Computed values

zinc-blende InAs [F-43m], Co on In's site, charge -1, 3 unpaired electrons by r²SCAN (remark: the host's gap nearly or wholly closes in this functional) → stretching force constant between Co and As (the 4 nearest As) 4.4 eV/Å²